Calculated properties

According to transition-state theory on ωB97M-V//r2SCAN+rVV10, (cyclopentadienyl)tris(dimethylamido)hafnium adsorbed on dried a-SiO2 with strained, exposed Si sites and 1.4 free OH/nm² (1.45 nm² cell, gas at 10 Pa) (remark: not checked against measurements; one patch of a glass that a learned potential made; the adsorbed molecule has a nearly broken bond; the slab has a lower form) has a log10 of the equilibrium fractional coverage by the intact molecule at 250 °C, ignoring reactions of 0.0.
At the transition-state theory on optB88-vdW//r2SCAN+rVV10 level, butanethiol adsorbed on amorphous HfO2 with 6.7 OH per 100 Å² of surface (1.19 nm² cell, gas at 10 Pa) (remark: not checked against measurements; one patch of a glass that a learned potential made) shows a log10 of the equilibrium fractional coverage by the intact molecule at 250 °C, ignoring reactions of -3.3.
According to transition-state theory on optB88-vdW//r2SCAN+rVV10, MoCl5 adsorbed on a full inhibitor layer of HCOOH (bound by HCOOH + OH* → CHO2* + H2O; 4.5 per nm²), less one molecule per cell, on amorphous Al2O3 with 7.2 OH per 100 Å² of surface (1.11 nm² cell, gas at 10 Pa) (remark: not checked against measurements; one patch of a glass that a learned potential made; the slab has a lower form; with estimated vibrations) has a log10 of the equilibrium fractional coverage by the intact molecule at 400 °C, ignoring reactions of -1.7.
According to transition-state theory on optB88-vdW//r2SCAN+rVV10, tricarbonyl(trimethylenemethane)ruthenium adsorbed on a full inhibitor layer of N,N-dimethylaniline (bound by PhNMe2 → C8H10N* + ½ H2; 2.2 per nm²) on TiN(100) (clean surface) (1.78 nm² cell, gas at 10 Pa) (remark: not checked against measurements; its electronic state is in doubt; with estimated vibrations) has a log10 of the equilibrium fractional coverage by the intact molecule at 250 °C, ignoring reactions of -7.8.
According to transition-state theory on r2SCAN+rVV10, H2 adsorbed on a full inhibitor layer of butylphosphonic acid (bound by BuPO3H2 → PC4H10O3* + ½ H2; 5.4 per nm²) on clean W(110) (1.48 nm² cell, gas at 10 Pa) (remark: this method missed its lab check on layers' densities and losses) has a log10 of the equilibrium fractional coverage by the intact molecule at 250 °C, ignoring reactions of -10.2.
According to transition-state theory on optB88-vdW//r2SCAN+rVV10, bis(diethylamino)silane adsorbed on a full inhibitor layer of (dimethylamino)trimethylsilane (bound by SiMe3(NMe2) → SiC5H14N* + ½ H2; 2.0 per nm²) on clean Mo(110) (1.54 nm² cell, gas at 10 Pa) (remark: not checked against measurements; with estimated vibrations) has a log10 of the equilibrium fractional coverage by the intact molecule at 250 °C, ignoring reactions of -8.2.
At the transition-state theory on optB88-vdW//r2SCAN+rVV10 level, tricarbonyl(trimethylenemethane)ruthenium adsorbed on a full inhibitor layer of CF3COOH (bound by CF3COOH → C2O2F3* + ½ H2; 6.3 per nm²) on bare Ru(0001) (1.57 nm² cell, gas at 10 Pa) (remark: not checked against measurements; with estimated vibrations) shows a log10 of the equilibrium fractional coverage by the intact molecule at 250 °C, ignoring reactions of -10.2.
According to transition-state theory on ωB97M-V//r2SCAN+rVV10, butanethiol adsorbed on a-Si3N4 surface bearing 4.3 NH2 groups and 4.3 NH groups per nm² (1.16 nm² cell, gas at 10 Pa) (remark: not checked against measurements; one patch of a glass that a learned potential made; the slab has a lower form) has a log10 of the equilibrium fractional coverage by the intact molecule at 250 °C, ignoring reactions of -6.5.
According to transition-state theory on optB88-vdW//r2SCAN+rVV10, bis(cyclopentadienyl)ruthenium adsorbed on a full inhibitor layer of butanethiol (bound by BuSH → C4H9S* + ½ H2; 6.1 per nm²), less one molecule per cell, on bare Cu(111) (1.48 nm² cell, gas at 10 Pa) (remark: not checked against measurements; with estimated vibrations) has a log10 of the equilibrium fractional coverage by the intact molecule at 250 °C, ignoring reactions of -8.7.
At the transition-state theory on rev-vdW-DF2//r2SCAN+rVV10 level, HfCl4 adsorbed on a full inhibitor layer of aniline (bound by aniline + OH* → C6H6N* + H2O; 2.7 per nm²) on amorphous TiO2 with 4.1 OH per 100 Å² of surface (1.46 nm² cell, gas at 10 Pa) (remark: not checked against measurements; one patch of a glass that a learned potential made; with estimated vibrations) shows a log10 of the equilibrium fractional coverage by the intact molecule at 250 °C, ignoring reactions of 0.0.
According to transition-state theory on rev-vdW-DF2//r2SCAN+rVV10, MoO2Br2 adsorbed on Si(100)-(2×1), with one H on each dimer atom (1.18 nm² cell, gas at 10 Pa) (remark: not checked against measurements) has a log10 of the equilibrium fractional coverage by the intact molecule at 250 °C, ignoring reactions of -9.9.
According to transition-state theory on optB88-vdW//r2SCAN+rVV10, tricarbonyl(trimethylenemethane)ruthenium adsorbed on a full inhibitor layer of bis(dimethylamino)dimethylsilane (bound by SiMe2(NMe2)2 + H* → SiC4H12N* + C2H7N; 2.3 per nm²) on hydroxylated ZrO2(-111) in the monoclinic phase, with 4.5 bridging OH/nm² (1.33 nm² cell, gas at 10 Pa) (remark: not checked against measurements; the reference layer relaxed to a lower form; with estimated vibrations) has a log10 of the equilibrium fractional coverage by the intact molecule at 250 °C, ignoring reactions of -9.7.
According to transition-state theory on r2SCAN+rVV10, MoCl5 adsorbed on a full inhibitor layer of 3-hexyne (bound by hexyne → C6H9* + ½ H2; 3.4 per nm²) on clean Co(0001) (1.47 nm² cell, gas at 10 Pa) (remark: not checked against measurements; each molecule is taken to wait as the bound ion; the adsorbed precursor is ionized, so this holds only at about one per cell; with estimated vibrations) has a log10 of the equilibrium fractional coverage by the intact molecule at 400 °C, ignoring reactions of -0.4.